First-principles data

## YFe3GaBi intermetallic in P-6m2, hexagonal
GGA-PBEsol results
remark: not the ground state
density of states within about 0.2 eV of the Fermi level: 0.931 states/eV per atom
spin polarisation near the Fermi level: -13.21 %
largest spin moment on one atom: 2.000 μB

## CGe2Si2Sn in I-4m2, tetragonal
LAK results
remark: doubtful
density of states within about 0.2 eV of the Fermi level: 0.180 states/eV per atom

## rubidium magnesium zinc hydride (Rb2MgZnH6) in Fm-3m, cubic
GGA-PBE results
calculated smallest direct gap: 0.889 eV

## RhAg2Cu2Al5 intermetallic in Cm, monoclinic, shear strain of +4.5% between the [001] and [010] directions
SevenNet-l3i5 (machine-learned potential) results
energy relative to the unstrained cell: 1.915 meV/atom
shear stress: 0.825 GPa

## magnesium thallium arsenide (MgTl2As2) in R-3m, rhombohedral
PBEsol+D3(BJ) results
energy of formation: -0.06 eV/atom

## LiAuMoCl6 in R3
DFT-LDA results
net moment: 0.22 μB/atom

## Co2NiCu2 intermetallic in Imm2, orthorhombic, ε_biax = +0.5% in the (010) plane
MACE-MPA-0 (machine-learned potential) results
energy relative to the unstrained cell: 0.422 meV/atom
mean in-plane stress, positive in tension: 1.171 GPa

## Co2PtSi6 in Immm
GGA-PBEsol results
volume: 13.5 Å³/atom